Compound & Space group & System & experiment & Method & Remark & Result \\
\hline
Hf$_3$NiH$_4$ & P4/mmm & - & - & r²SCAN & - & heat of formation -0.49 eV/atom \\
NaAlSn & P4/nmm & temperature: 300 & - & PET-OMAD, anharmonic (SCPH) (on a structure that the potential relaxed and DFT didn't) & - & lowest static phonon frequency in the supercell at 300 K (SCPH, machine-learned potential) 28 cm⁻¹; static ω of the softest cell-doubling phonon (T = 300 K, SCPH, ML potential) 28 cm⁻¹; SCPH anharmonicity score at 300 K computed with a machine-learned interatomic potential 0.28; SCPH phonon free energy at 300 K using a machine learning interatomic potential -38.5 meV per atom; minimum T with no imaginary phonon modes (SCPH + MLIP) 0.0 K \\
CaAl2Si2O8 & P-4 & - & - & r²SCAN & - & calculated band gap E$_g$ 5.81 eV \\
ZrWTc$_2$ & Fm$\bar{3}$m & - & - & r²SCAN & - & mean absorption cross section per unit volume of a small sphere in water at wavelengths from 700 to 1350 nm 2.8 μm² per μm³; mean absorption cross section per unit volume of a small sphere in water at wavelengths from 400 to 700 nm 7.0 μm² per μm³ \\
dolomite CaMg(CO$_3$)$_2$ & R$\bar{3}$ & gap: HSE06, wavelength: 589, thickness: 500 & - & r²SCAN with spin-orbit coupling, by independent particles and with the shift to HSE06's gap & - & polarization anisotropy of the absorption onset with spin-orbit coupling 0.00 eV; α$_{SOC}$(589 nm) 0.00 per μm; electronic part of the relative permittivity at the IPA level with spin-orbit effects 2.64; V$_d$ (with SOC) 71.4 \\
InCrO$_3$ & R3c & - & - & r²SCAN+U+rVV10 & - & smallest energy separation to the next band among states near the valence band maximum 0.00 eV; m$_h$* along the lightest direction 2.23 m_e; hole effective mass in the heaviest direction 4.39 m_e; energy separation between the highest and second-highest valence bands at the VBM k-point 0.15 eV \\
Cs2NaSc3Hf2S10 & No. 8 & - & - & r²SCAN+rVV10 & without LO-TO splitting & highest-frequency Γ mode without LO–TO splitting 346 cm⁻¹ \\
zinc-blende CuCl & F-43m & - & band gap 3.43 eV (zincblende, 4.2 K, direct), density 4.136 g/cm³ (nantokite, synthetic) & HSE & - & calculated minimum direct band gap 2.35 eV; density 4.07 g cm⁻³; formation energy with respect to competing phases -87 meV per atom \\
Hf$_2$N$_2$IBr & Pmm2 & - & - & r²SCAN & - & conduction-band effective mass 0.48 m_e \\
Rb3AlCl6 & #225 & - & - & r²SCAN+rVV10 & - & magnetization M 0.00 μB/atom \\
VO(OH) & Pc & - & - & r²SCAN+D4 & - & largest site-resolved magnetic moment 1.53 Bohr magnetons; J$_s$ 0.71 T; energy gain of the FM state over the most stable alternative spin configuration 12 meV per magnetic atom \\
ZrCoAl & P-62m & - & - & r²SCAN & - & density 6.25 g cm⁻³; formation energy with respect to competing phases 17 meV per atom; cohesive energy per atom 5.18 eV/atom; density of states at the Fermi level 0.70 per eV per atom \\